Task: estimate the r2SCAN+rVV10 result for Be₃Sb₂P₄ (R3̄m).
Answer: average volume per atom 17.6 Å^3/atom

Q: What does r2SCAN meta-GGA give for SrCO3 (P-62m)?
A: The r2SCAN electronic dielectric constant is 2.85.

Task: estimate the r2SCAN+rVV10 result for AgInO(AsO4) (P212121).
Answer: maximum local magnetic moment 0.40 μB, μ_0M 0.00 T and energy of the lowest non-ferromagnetic order relative to the ferromagnetic state -15 meV per magnetic atom

Q: What does r2SCAN meta-GGA give for Ba₃B₂ (C2/m)?
A: The maximum local magnetic moment is 0.05 μB, the μ_0M is 0.01 T and the Fermi-level spin polarization magnitude is 1 %.

Task: estimate the r2SCAN meta-GGA result for Nb3Ag5 (P4/mmm).
Answer: formation energy per atom 0.08 eV/atom

Q: What does r2SCAN+rVV10 give for MgCoTe3 (P21) (remark: the magnetic order is undecided)?
A: The net magnetization is 0.20 μ_B/atom.

Task: estimate the r2SCAN meta-GGA result for Fe₃In₅O₁₂ (P6̄m2).
Answer: energy gain ΔE of the spin-spiral (SS) state vs. the lowest collinear state 7.4 meV per magnetic atom, twist rate of the spin spiral 712 ° per nm, real-space periodicity of the spiral magnetic order 5 Å and spin-spiral turn angle between the closest neighbors that turn, measured from collinear alignment 60 °

Q: What does r2SCAN+U give for Y₂Cu₉O₁₂ (P4₂/mmc)?
A: The ρ is 6.13 g/cm³.

Task: estimate the r2SCAN meta-GGA result for YScMnNiIr (P2₁/c).
Answer: net magnetization 0.00 μ_B/atom

Q: What does DFT (PBEsol) give for cotunnite-type zirconium(IV) oxide (Pnma)?
A: The shear modulus μ is 100 GPa and the Young's modulus E is 265 GPa.
Measurements on ZrO2 (baddeleyite, P21/c) find a shear modulus of 97 GPa. Measurements on ZrO2 (phase not stated) find a Young's modulus of 190 GPa (298 K).

Q: What does r2SCAN meta-GGA give for CrNb₁₂O₁₀ (I4mm)?
A: The compression modulus is 224 GPa.

Q: What does r2SCAN meta-GGA give for MgReN3 (Cmme)?
A: The formation energy per atom is -0.36 eV/atom.

Task: estimate the r2SCAN+rVV10 result for Sc₂SbS₅ (C2).
Answer: calculated smallest direct gap 0.99 eV

Task: estimate the r2SCAN+rVV10 result for V₃Se₄ (C2/m).
Answer: ρ 5.83 g/cm³, cohesive energy 4.71 eV/atom and density of states at the Fermi energy 0.101 per eV per atom

Q: What does r2SCAN meta-GGA give for NiAl₂GeO₆ (R3) (remark: the magnetic order is undecided)?
A: The maximum local magnetic moment is 1.64 μB, the μ_0M is 0.26 T and the energy of the lowest non-ferromagnetic order relative to the ferromagnetic state is 0.0 meV per magnetic atom.

Q: What does r2SCAN meta-GGA give for Os2TaIn (Fm-3m)?
A: The net magnetization is 0.00 μ_B/atom.

Task: estimate the r2SCAN meta-GGA result for BaHfWO₆ (P1̄).
Answer: average volume per atom 15.0 Å^3/atom

Q: What does PBEsol+DMFT at 300 K with a fixed double counting, paramagnetic give for LiMnC (Pbcm) (double counting: fixed, bands: pbesol, kelvin: 300)?
A: The paramagnetic DMFT band gap is 0.0 eV, the correlation-induced mass enhancement calculated with DMFT is 3.21, the electronic specific heat coefficient γ per formula unit from dynamical mean-field theory is 30.0 mJ/(mol K²), the largest long-lived local moment along one axis in paramagnetic DMFT is 0.89 μB and the max. local √⟨m_z²⟩ (DMFT) is 2.18 μB.

Task: estimate the r2SCAN+U result for YNi2F7 (I4122).
Answer: ρ 5.28 g/cm³ and E_hull (compound itself excluded from the hull) 248 meV/atom

Task: estimate the PBEsol+DMFT at 600 K with a fixed double counting, paramagnetic result for TaMoMn₄ (P6₃mc) (double counting: fixed, bands: pbesol, kelvin: 600).
Answer: paramagnetic DMFT band gap 0.0 eV, correlation-induced mass enhancement calculated with DMFT 1.91, electronic specific heat coefficient γ per formula unit from dynamical mean-field theory 51.8 mJ/(mol K²), largest long-lived local moment along one axis in paramagnetic DMFT 1.07 μB and max. local √⟨m_z²⟩ (DMFT) 2.34 μB

Q: What does r2SCAN+rVV10 give for NiCoMoS₄ (P4̄2m)?
A: The ρ is 4.26 g/cm³, the E_hull (compound itself excluded from the hull) is 313 meV/atom, the cohesive energy is 4.43 eV/atom and the density of states at the Fermi energy is 0.30 per eV per atom.

Q: What does rev-vdW-DF2 give for chalcopyrite magnesium germanium diarsenide?
A: The average volume per atom is 25.1 Å^3/atom.

Q: What does r2SCAN meta-GGA give for Rb₃K₁₁(Se₃)(PO₄)₄ (P1)?
A: The net magnetization is 0.00 μ_B/atom.

Task: estimate the r2SCAN meta-GGA result for TiNbNi₂ (P2₁/c).
Answer: calculated E_gap 0.00 eV

Task: estimate the r2SCAN meta-GGA result for a (211)-oriented Th3P4-type Sm₃S₄ surface (a different cut).
Answer: surface energy 0.74 J/m^2

Q: What does r2SCAN+rVV10 give for BeSi₂Sb₂ (I4₁/amd)?
A: The calculated smallest direct gap is 0.41 eV.

Task: estimate the r2SCAN meta-GGA result for TiVRu₄Ge₂ (R3̄m).
Answer: maximum local magnetic moment 1.00 μB, μ_0M 0.00 T, Fermi-level spin polarization magnitude 0.00 % and energy of the lowest non-ferromagnetic order relative to the ferromagnetic state -7 meV per magnetic atom

Task: estimate the r2SCAN+U+rVV10 result for CrSn₂O₆ (Pmn2₁).
Answer: ρ 6.39 g/cm³, E_hull (compound itself excluded from the hull) 36 meV/atom and density of states at the Fermi energy 0.04 per eV per atom

Task: estimate the r2SCAN meta-GGA result for Ir(OH)3 (P212121).
Answer: ρ 7.66 g/cm³, E_hull (compound itself excluded from the hull) 63 meV/atom and cohesive energy 4.15 eV/atom

Task: estimate the r2SCAN+rVV10 result for ZnTi2GeS6 (Pm).
Answer: average volume per atom 19.9 Å^3/atom

Q: What does r2SCAN+DMFT at 600 K with a fixed double counting, paramagnetic give for LaCr₂Si₂ (I4/mmm) (double counting: fixed, bands: r2scan, kelvin: 600)?
A: The paramagnetic DMFT band gap is 0.0 eV, the long-lived local magnetic moment (DMFT) is 3.07 μB and the equal-time local moment from DMFT is 3.45 μB.

Q: What does r2SCAN meta-GGA give for AlSnF7 (C2221)?
A: The net magnetization is 0.00 μ_B/atom.